Within r2SCAN meta-GGA, Ti₄ZnIn₃ in P4/mmm is found to have an E_f of -0.26 eV per atom.